First-principles data

According to r2SCAN, Pd3H4 in Pm-3m has an enthalpy of formation of -0.03 eV/atom.
According to r2SCAN, BaH2TeO2F4 in Pmn2_1, orthorhombic has an enthalpy of formation of -2.27 eV/atom.
At the r²SCAN+rVV10 level, TlGeClF2 in P2_1/m, monoclinic shows an enthalpy of formation of -1.80 eV/atom.
According to r2SCAN, Ag2BeSiO4 in C222, orthorhombic has an enthalpy of formation of -1.86 eV/atom.
At the r2SCAN level, HfTi2N3 in Immm, orthorhombic shows an enthalpy of formation of -1.90 eV/atom.
According to r²SCAN+rVV10, KLiAl2Sb2 in P-6m2 has an enthalpy of formation of -0.40 eV/atom.
According to r2SCAN, Ba3Sr2In5Bi in P-6m2 has an enthalpy of formation of -0.66 eV/atom.
According to r²SCAN+rVV10, Zr2BCl2 in P-3m1, trigonal has an enthalpy of formation of -1.66 eV/atom.
According to r2SCAN, RaVS3 in P6_3/mmc, hexagonal has an enthalpy of formation of -1.61 eV/atom.
According to PBEsol, Li2Sc3O5 in C2/m, monoclinic has an enthalpy of formation of -3.06 eV/atom.
According to r2SCAN, Ag2CuPSe4 in Pmn21 has an enthalpy of formation of -0.16 eV/atom.
According to PBEsol, CaMg4Hg in Cmmm, orthorhombic has an enthalpy of formation of -0.16 eV/atom.
According to r2SCAN, MgHgIn2 in I4/mmm has an enthalpy of formation of -0.06 eV/atom.
At the r2SCAN level, Nb3GeH in P4_2/mmc, tetragonal shows an enthalpy of formation of -0.34 eV/atom.
At the r²SCAN+rVV10 level, NiMn4S5 in I4/m, tetragonal shows an enthalpy of formation of -0.96 eV/atom.
According to LDA, SrMgSi in P6_3/mmc, hexagonal has an enthalpy of formation of -0.39 eV/atom.